Computed values

Compound, Space group, System, Functional, Mean transverse strain [%]
4H-carbon, -, uniaxially strained by -0.8% along [0001], GGA-PBEsol, 0.027
O3-lithium cobaltate, -, uniaxially strained by +0.5% along [0001], GGA-PBE, -0.072
chalcopyrite copper gallium telluride, I-42d, uniaxially strained by -0.75% along [001], GGA-PBE, 0.264
MnCoSeTe, P3m1, uniaxially strained by +1% along [0001], GGA-PBEsol, -0.418
Ga2SeS, P6_3mc, uniaxially strained by -1% along [1-100], PBE+D3(BJ), 0.233
TiSiO4, P-6m2, +1% uniaxial strain along [1-100], DFT-LDA, -0.398
Zr2SSeTe2, P3m1, uniaxially strained by -1% along [1-100], PBE+D3(BJ), 0.342
MnFePt2, I-4m2, uniaxially strained by -1.5% along [001], GGA-PBE, 0.490
trigonal selenium, -, uniaxially strained by -1.5% along [1-100], PBE+D3(BJ), 0.378
Ge3Si3N8, P-6, uniaxially strained by +1% along [0001], GGA-PBEsol, -0.196
Ni3Hg2Ga, P4/mmm, uniaxially strained by -0.75% along [110], GGA-PBE, 0.294
Sn4GeS5Se5, P3m1, uniaxially strained by -3% along [11-20], PBE+D3(BJ), 1.014
RuPt2Ni, P4/mmm, uniaxially strained by -3.6% along [110], GGA-PBEsol, 0.969
TaNbC, P3m1, uniaxially strained by +2.4% along [1-100], GGA-PBE, -0.629
KW3O9, P6mm, uniaxially strained by +0.8% along [0001], GGA-PBE, -0.061
Sc2Ge2Te5, P-3m1, uniaxially strained by -2.4% along [0001], rev-vdW-DF2, 0.563
delta-MoN, P63mc, +0.5% uniaxial strain along [0001], GGA-PBE, -0.147
In3GaSe4, P3m1, uniaxially strained by +1.2% along [1-100], PBE+D3(BJ), -0.297
AuNiO2, P6_3/mmc, uniaxially strained by +3% along [1-100], GGA-PBEsol, -0.974
tungsten dinitride (WN2), P6_3/mmc, uniaxially strained by +1.2% along [0001], GGA-PBE, -0.305
WMoN2, P3m1, uniaxially strained by +0.75% along [0001], GGA-PBEsol, -0.314
CrFeO3, R-3, uniaxially strained by +2.4% along [0001], GGA-PBE, -0.645
Pb4SnS3Te2, I4mm, +2% uniaxial strain along [110], DFT-LDA, -0.159
InAlO3, R3c, uniaxially strained by +2% along [1-100], GGA-PBEsol, -0.586